First-principles data

According to r²SCAN, TlHf21Sb13N15 (R3) has a shear modulus G of 24 GPa and a Young's modulus of elasticity of 59 GPa. According to r²SCAN, the (1 5 0) surface plane of CaAcGe3 (#63) has a surface energy per unit area of 0.7 J/m2. At the a learned potential, on a structure that the potential relaxed and DFT didn't level, TlTaN2 (#61) shows an equilibrium volume V_0 from ML force field relaxation only (no DFT relaxation) of 17.94 Å3/atom, a MLFF formation energy E_form of the MLFF-optimised structure without DFT re-optimisation of -0.464 eV atom⁻¹ and an energy relative to competing phases from a machine-learning potential, on a geometry optimized with the potential but not with DFT of 250 meV per atom. At the HSE level, PdHf15O32 (C2) shows a calculated band gap including spin-orbit coupling of 3.49 eV. At the HSE level, La2OSeF2 (P63/m) shows a calculated band gap of 3.6 eV. According to r2SCAN+rVV10, RbKBa4O5 (P2/m) has an average volume per atom of 22 Å3/atom. At the r2SCANh level, Ge6Si6PS26 (P1) shows a calculated band gap including spin-orbit coupling of 1.52 eV, a crystal density of 2.69 g cm⁻³ and a decomposition energy ΔE_d (compound minus competing phases) of 42 meV per atom. At the HSE level, cubic antiperovskite Ca3SnO shows a calculated minimum direct band gap of 0.38 eV, a calculated band gap including spin-orbit coupling of 0.24 eV, a crystal density of 3.76 g cm⁻³ and a decomposition energy ΔE_d (compound minus competing phases) of -49 meV per atom. According to r2SCAN+rVV10, Li2TlZn4AlS8 (#111) has a bulk modulus K of 62 GPa. According to r²SCAN, the (0001) surface plane of TaW30N48 (#162) has a surface energy per unit area of 1.8 J/m2. According to r²SCAN, TaRh3Pt4 (#123) (spin polarisation off) has a crystal density of 17.64 g cm⁻³, a cohesive energy of 6.11 eV atom⁻¹ and a DOS at the Fermi level of 1.054 per eV per atom. According to GW (G0W0 from r2SCAN), Mg6Zn7SnTe7Se7 (#146) (start: r²SCAN) has a calculated band gap of 2.7 eV. At the vdW-DF-cx level, HfTe3 (#11) shows a total magnetic moment per atom of 0.0 μ_B/atom. At the r²SCAN level, Hf2SnO5 (#14) shows a shear modulus G of 57 GPa and a Young's modulus of elasticity of 138 GPa. According to r²SCAN, La7PmBi7IO32 (#3) has a crystal density of 7.54 g cm⁻³ and a decomposition energy ΔE_d (compound minus competing phases) of 49 meV per atom. According to r2SCAN, against HSE06's band edges, a H interstitial (H_i) in Rh2Ge3Te3 (#148) has a donor ionization energy ΔE_D from the conduction band edge of 0.51 eV, an E_A − E_V of 0.21 eV, an ionization energy of the deepest defect level, measured from the nearer band edge of 0.21 eV and a ΔE_form(H_i, q = +1, E_F = E_VBM) for a H2 gas reservoir of 1.07 eV.